Compound & Symmetry & System & Method & Remark & Result \\
\hline
pristine Cr$_2$O$_3$(01$\bar{1}$2) surface & - & top Cr atom (originally bonded to 5 O) carrying 1 HCOO (the surface has 1 H on its O atoms), simulation cell with a 1.32 nm² cross-section parallel to the surface & r2SCAN+rVV10 & - & Bader charge on Cr 1.86 e; total Bader charge on the ligands -0.70 e; displacement of the Cr atom toward the vacuum 0.12 Å; smallest bond length linking the chromium atom to the surface 1.90 Å; number of bonds still linking the Cr atom to the surface 5 \\
alpha-Ge & - & interstitial Cr & r2SCAN meta-GGA & - & Bader charge on Cr for defect charge state q = +1 0.77 e \\
2H-WSe$_2$ & P6$_3$/mmc & Cr dopant on a W site & r2SCAN+rVV10 & - & Bader charge on Cr for defect charge state q = -1 1.09 e \\
beta-Si3N4 & P63/m & interstitial Cr & r2SCAN meta-GGA & this charge state isn't settled & Bader charge on Cr for defect charge state q = -1 0.51 e; Bader charge on Cr for defect charge state q = -3 0.41 e \\
MgAl2O4 spinel & Fd-3m & Cr on Al's site & r2SCAN meta-GGA & - & Bader charge on Cr for defect charge state q = +2 2.23 e; Bader charge on Cr for defect charge state q = +1 2.09 e; Bader charge on Cr for defect charge state q = 0 1.83 e; Bader charge on Cr for defect charge state q = -1 1.42 e \\
Hf1 O4 Zr1 & Cmmm & interstitial Cr & r2SCAN meta-GGA & - & Bader charge on Cr for defect charge state q = +5 2.13 e; Bader charge on Cr for defect charge state q = +4 2.03 e; Bader charge on Cr for defect charge state q = +3 1.78 e; Bader charge on Cr for defect charge state q = +2 1.50 e; Bader charge on Cr for defect charge state q = 0 0.90 e \\
ceria (CeO$_2$) & Fm$\bar{3}$m & interstitial Cr & r2SCAN meta-GGA & - & Bader charge on Cr for defect charge state q = +6 2.13 e; Bader charge on Cr for defect charge state q = +5 2.07 e; Bader charge on Cr for defect charge state q = +4 1.93 e; Bader charge on Cr for defect charge state q = +3 1.76 e; Bader charge on Cr for defect charge state q = +2 1.46 e \\
tellurantimony (Sb$_2$Te$_3$) & - & interstitial Cr & r2SCAN+rVV10 & - & Bader charge on Cr for defect charge state q = +1 0.86 e \\
wurtzite AlN & P6$_3$mc & Cr dopant on an Al site & r2SCAN meta-GGA & - & Bader charge on Cr for defect charge state q = +3 1.92 e; Bader charge on Cr for defect charge state q = +2 1.85 e; Bader charge on Cr for defect charge state q = +1 1.75 e; Bader charge on Cr for defect charge state q = 0 1.59 e; Bader charge on Cr for defect charge state q = -1 1.28 e; Bader charge on Cr for defect charge state q = -2 0.86 e \\
ferroelectric LiNbO$_3$ & R3c & interstitial Cr & r2SCAN meta-GGA & the guest may have taken a host atom's site & Bader charge on Cr for defect charge state q = +6 2.29 e; Bader charge on Cr for defect charge state q = +5 2.21 e; Bader charge on Cr for defect charge state q = +4 2.09 e; Bader charge on Cr for defect charge state q = +3 1.88 e \\
ZB InP & - & Cr dopant on an In site & r2SCAN+rVV10 & - & Bader charge on Cr for defect charge state q = +1 1.14 e; Bader charge on Cr for defect charge state q = 0 1.12 e; Bader charge on Cr for defect charge state q = -1 1.02 e \\
Al3 N4 Y1 & Cm & Cr dopant on an Y site, atomically ordered alloy & r2SCAN meta-GGA & - & Bader charge on Cr for defect charge state q = +3 1.86 e; Bader charge on Cr for defect charge state q = +2 1.79 e; Bader charge on Cr for defect charge state q = +1 1.70 e; Bader charge on Cr for defect charge state q = 0 1.54 e; Bader charge on Cr for defect charge state q = -1 1.25 e \\